DFT results

BiScInSbTe₆, sheet by r2SCAN meta-GGA (remark: doubtful: it includes the strain energy of another functional's geometry) => mixing energy relative to isostructural BiIn₂SbTe₆ and BiSc₂SbTe₆ sheets 5.039 meV per atom